{"formula": "bare copper(111)", "case": "reaction nPrCOOH → C4H7O2* + H* (by O-H scission; nPrCOOH = butanoic acid), 0.88 nm² cell", "xc": "r2SCAN+rVV10", "qB(reacting H, TS) from Bader charge analysis [e]": 0.07}
{"formula": "NH2/H-terminated AlN(10-10), with one NH2 per surface Al and one H per surface N", "case": "reaction N-H* + SiMe3(NMe2) → N-SiMe3* + HNMe2 (first ligand exchange), 0.93 nm² cell", "xc": "r2SCAN+rVV10", "net charge of the reacting H atom from Bader analysis of the transition state [e]": 0.48, "net charge of the reacting Si atom from Bader analysis of the transition state [e]": 2.94}
{"formula": "hydroxylated monoclinic ZrO2(-111), with 4.5 bridging OH per nm²", "case": "reaction OH* + CF3COOH → O2CCF3* + H2O (surface group's replacement), 1.33 nm² cell", "xc": "r2SCAN+rVV10", "remark": "the saddle covers only a later part of the step", "net charge of the reacting H atom from Bader analysis of the transition state [e]": 0.63}
{"formula": "hydrogen-covered GaN(0001)", "case": "reaction GaCl(g) + H* → GaHCl* (insertion in a surface bond) at a surface Ga atom, H on three top atoms in four, 1.05 nm² cell", "xc": "r2SCAN+rVV10", "net charge of the reacting H atom from Bader analysis of the transition state [e]": -0.33}
{"formula": "TiN(111) ending in a complete oxygen layer at the would-be nitrogen sites, with every third O atom bonded to H", "case": "reaction O-H* + HfCp2Me2 → O-Hf(C5H5)2Me* + CH4 (HfCp2Me2 = bis(cyclopentadienyl)dimethylhafnium), 0.93 nm² cell", "xc": "r2SCAN+rVV10", "qB(reacting H, TS) from Bader charge analysis [e]": 0.44, "qB(reacting Hf, TS) from Bader charge analysis [e]": 2.15, "qB(reacting C, TS) from Bader charge analysis [e]": -0.56}
{"formula": "amorphous Si3N4 with 4.3 F and 4.3 NH per nm²", "case": "reaction N-H* + HfCp(NMe2)3 → N-Hf(C5H5)(NMe2)2* + HNMe2 (HfCp(NMe2)3 = (cyclopentadienyl)tris(dimethylamido)hafnium), 1.16 nm² cell", "xc": "r2SCAN+rVV10", "remark": "crowded by its periodic images; one patch of a glass that a learned potential made; other bonds change too; the slab has a lower form", "qB(reacting H, TS) from Bader charge analysis [e]": 0.47, "qB(reacting Hf, TS) from Bader charge analysis [e]": 2.39}
{"formula": "NH2-covered α-cristobalite SiO2(101) (4.9 groups per 100 Å²)", "case": "reaction N-H* + Hf(NEtMe)4 → N-Hf(NEtMe)3* + HNEtMe (first ligand exchange), 1.63 nm² cell", "xc": "r2SCAN+rVV10", "remark": "the surface is metastable, as it has a lower form", "net charge of the reacting H atom from Bader analysis of the transition state [e]": 0.46, "net charge of the reacting Hf atom from Bader analysis of the transition state [e]": 2.46}
{"formula": "clean (0001)-oriented α-Al2O3 slab", "case": "etch step *OH + *OH → *O + H2O(g) (H2O forming from OH and a neighbouring OH; once the site has reacted with 2 HF), 1.37 nm² cell", "xc": "r2SCAN+rVV10", "Bader charge of the reacting H atom in the activated complex [e]": 0.66}
{"formula": "hydroxylated MgO(111) (bridging OH coverage 13.1 nm⁻²)", "case": "reaction O-H* + MgCp2 → O-Mg(C5H5)* + CpH (first ligand exchange), 0.91 nm² cell", "xc": "r2SCAN+rVV10", "remark": "crowded by its periodic images", "net charge of the reacting H atom from Bader analysis of the transition state [e]": 0.37, "net charge of the reacting Mg atom from Bader analysis of the transition state [e]": 1.73}
{"formula": "amorphous Ta2O5 with 4.7 OH per nm²", "case": "reaction O-H* + Hf(NO3)4 → O-Hf(NO3)3* + HNO3, 1.27 nm² cell", "xc": "r2SCAN+rVV10", "remark": "one patch of a glass that a learned potential made; the saddle may be that of another motion; the slab has a lower form", "qB(reacting H, TS) from Bader charge analysis [e]": 0.65, "qB(reacting Hf, TS) from Bader charge analysis [e]": 2.68}
{"formula": "amorphous HfO2 with 6.7×10¹⁴ OH/cm²", "case": "reaction O-H* + HfCp(NMe2)3 → O-Hf(C5H5)(NMe2)2* + HNMe2 (HfCp(NMe2)3 = (cyclopentadienyl)tris(dimethylamido)hafnium) at a full inhibitor layer of methanethiol (bound by MeSH + OH* → CH3S* + H2O; 3.3 per nm²), 1.19 nm² cell", "xc": "r2SCAN+rVV10", "remark": "a spectator ligand has slipped on or left its metal; one patch of a glass that a learned potential made", "qB(reacting H, TS) from Bader charge analysis [e]": 0.58, "qB(reacting Hf, TS) from Bader charge analysis [e]": 2.40, "qB(reacting N, TS) from Bader charge analysis [e]": -1.23}
{"formula": "native oxide of tungsten, modeled as amorphous WO3 with 4.1 OH per nm²", "case": "reaction [C4H12NSi]H* + Hf(NMe2)4 → [C4H12NSi]Hf(NMe2)3* + HNMe2 (Hf(NMe2)4 = tetrakis(dimethylamido)hafnium) at a full inhibitor layer of bis(dimethylamino)dimethylsilane (bound by SiMe2(NMe2)2 + 2 H* → SiC4H13N* + C2H7N; 2.0 per nm²), less one molecule per cell,, 1.46 nm² cell", "xc": "r2SCAN+rVV10", "remark": "one patch of a glass that a learned potential made", "qB(reacting H, TS) from Bader charge analysis [e]": 0.46, "qB(reacting Hf, TS) from Bader charge analysis [e]": 2.39}